Simulation summary

At the HSE06 hybrid DFT level, tetragonal ordered Mg0.2Zn0.8O (space group I4/mmm) shows a computed E_gap of 2.99 eV. Measurements on Mg0.2Zn0.8O (alloy, wurtzite, P63mc) find an optical gap of 3.75 eV (film, 300 K, nominal composition, Mg fraction 0.1725 by EDX, Tauc plot of absorption).
At the optB88-vdW level, orthorhombic W5Nb2Ta2 (space group Immm) shows a computed E_gap of 0.00 eV.
According to HSEsol, the (110) surface of TiTa2NbC4 (space group P4mm) (4.4 Å film) has a computed E_gap of 0.00 eV.
According to GW (G0W0@r2SCAN), monoclinic zirconium(IV) molybdate (ZrMo2O8) (space group C2/c) has a computed E_gap of 4.66 eV.
At the HSE06+D3 level, monoclinic TiHf2S4Se2 (space group Cm) shows a computed E_gap of 0.99 eV.
According to HSE06 hybrid DFT, the (0001) surface of AmCl3 (space group P63/m) (8.2 Å film) (remark: doubtful) has a computed E_gap of 2.22 eV.
At the GGA-PBEsol level, rhombohedral Al4CoIr2(0001) (space group R-3m) (slab thickness = 6.6 Å) shows a computed E_gap of 0.00 eV.
According to HSE06 hybrid DFT, monoclinic SnGaBa2As(010) (space group P2_1/m) (slab thickness = 6.9 Å) has a computed E_gap of 0.18 eV.
At the r2SCAN+D3(BJ) level, the (100) surface of YSc2N3 (space group Cmcm) (17.1 Å film) shows a computed E_gap of 1.09 eV.
According to r2SCAN+SOC, tetragonal Sn2InPdBa(100) (space group I4mm) (slab thickness = 9.7 Å) has a computed E_gap of 0.00 eV.
At the rVV10 level, a 2D slab of monoclinic V2Se3 (space group C2/m) (1 monolayer) shows a computed E_gap of 0.00 eV.
According to r2SCAN+rVV10, the (001) surface of monoclinic nickel(II) metavanadate (NiV2O6) (space group C2/c) (slab thickness = 5.3 Å) has a computed E_gap of 1.86 eV.
At the HSE06 hybrid DFT level, tetragonal Sn3AlCa4 (space group I4/mcm) shows a computed E_gap of 0.00 eV.
According to HSE06 hybrid DFT, a (11-20) slab of BiZnFr (~9 Å thick) has a computed E_gap of 1.22 eV.
At the GGA-PBEsol level, rhombohedral Al2Ga3PSb4(11-20) (space group R3m) (slab thickness = 4.2 Å) shows a computed E_gap of 1.29 eV.
According to HISS, trigonal Sr2CN2F2(10-11) (space group P-3m1) (slab thickness = 9.6 Å) has a computed E_gap of 4.93 eV.